## Au<sub>5</sub>Lu<sub>3</sub> [#189]
optB88-vdW results
electronic density of states near the Fermi level (within about 0.4 eV): 0.522 states/eV per atom

## Nb2O5 [P-1], Ni substituting for Nb, 1 in 8
r²SCAN results
substitution energy E<sub>sub</sub>: 10.36 eV

## Sn5Ge4Si3 [P3m1], Mn substituting for Si (next to 3 Ge and 1 Sn), 1 in 9
GGA-PBEsol results
remark: doubtful: the moment doesn't fit the electron count, so bands are partly filled on this k-mesh
theoretical E<sub>gap</sub> (HOMO-LUMO): 0.000 eV

## Ni<sub>3</sub>La<sub>3</sub>Ge<sub>2</sub> [#63]
MACE-MPA-0 (machine-learned potential) results
Hill-averaged shear modulus G<sub>H</sub>: 12.91 GPa
aggregate Young's modulus Y (VRH): 36.09 GPa
ν (Hill average): 0.398
longitudinal wave velocity of the polycrystalline aggregate: 3.326 km s⁻¹
polycrystalline transverse sound velocity: 1.368 km s⁻¹
θ<sub>D</sub>^el: 164.0 K

## SnCdS<sub>2</sub> [#123], neutral hydrogen interstitial, 32-atom cell
HSE06+D3(BJ) results
electronic density of states near the Fermi level (within about 0.4 eV): 0.104 states/eV per atom

## Pd<sub>2</sub>TeSe<sub>6</sub> [#162], (0001) facet, 9.7 Å film
GGA-PBEsol results
γ<sub>surf</sub>: 0.25 J m⁻²

## GaNiPdMn [#119], (100) facet, 7.6 Å film
r²SCAN+rVV10 results
electronic density of states near the Fermi level (within about 0.2 eV): 0.508 states/eV per atom
spin polarization near the Fermi level: -11.54 %
maximum local spin moment: 4.369 μ_B

## Zr<sub>2</sub>Hf<sub>3</sub>C<sub>3</sub>N<sub>2</sub> [#8], sulfur on the carbon site (site 1 of 3), 1 in 9
r²SCAN results
electronic density of states near the Fermi level (within about 0.4 eV): 0.197 states/eV per atom